First-principles data

At the transition-state theory on r²SCAN+rVV10 level, the reaction AlHMe2 → C2H6Al* + H* (by C-H scission, on the surface's metal atoms; AlHMe2 = hydridodimethylaluminium) at a full inhibitor layer of butanethiol (bound by BuSH → C4H9S* + ½ H2; 5.6 per nm²) on bare (100) face of TiN (in-plane cell area 1.78 nm², pressure of the gas 10 Pa) (remark: not checked against measurements; an unconfirmed saddle; its electronic state is in doubt; other bonds change too; the inhibitors move aside, over an unknown barrier; the reference layer relaxed to a lower form; with estimated vibrations) shows a log10 A (s⁻¹), reaction from the adsorbed state, 250 °C of 9.2 and a log10 of the first-order rate constant for reaction of the adsorbed species, in s⁻¹, at 250 °C of -9.2.
According to transition-state theory on r²SCAN+rVV10, the reaction Hf(NMe2)4 → Hf(NMe2)3* + NMe2* (Hf(NMe2)4 = tetrakis(dimethylamido)hafnium) at a full inhibitor layer of p-toluidine (bound by toluidine → C7H8N* + ½ H2; 1.9 per nm²) on clean Ru(0001) (in-plane cell area 1.57 nm², pressure of the gas 10 Pa) (remark: not checked against measurements; from a constrained structure, not a true saddle; the inhibitors move aside, over an unknown barrier; with estimated vibrations) has a log10 A (s⁻¹), reaction from the adsorbed state, 250 °C of 8.6 and a log10 of the first-order rate constant for reaction of the adsorbed species, in s⁻¹, at 250 °C of -8.6.
According to transition-state theory on r²SCAN+rVV10, the reaction [C6H6N]* + Ru(EtCp)2 → EtCp* + [C6H6N]Ru(EtCp) (Ru(EtCp)2 = bis(ethylcyclopentadienyl)ruthenium) at a full inhibitor layer of aniline (bound by aniline → C6H6N* + ½ H2; 3.5 per nm²), less one molecule per cell, on (2×1)-O/W(110) with 1/2 ML of O at 3-fold sites (in-plane cell area 1.70 nm², pressure of the gas 10 Pa) (remark: not checked against measurements; a lower path may exist; an inhibitor lifts off the surface, over an unknown barrier; from a constrained structure, not a true saddle; with estimated vibrations) has a log10 A (s⁻¹), reaction from the adsorbed state, 250 °C of 13.5 and a log10 of the first-order rate constant for reaction of the adsorbed species, in s⁻¹, at 250 °C of -21.3.